First-principles data

HCN(a) → CN(a) + H(a) on the Ru(0001) facet; optB88-vdW//rev-vdW-DF2 (remark: not checked against measurements); ΔE of reaction with adsorbates at infinite separation -0.11 eV
surface reaction Mo(CH2CHCH2)(ads) + O(ads) → Mo(CH2CCH2)(ads) + OH(ads) on Mo(321); RPBE//rev-vdW-DF2 (remark: this method puts whole depositions too far uphill); ΔE of reaction with adsorbates at infinite separation 0.66 eV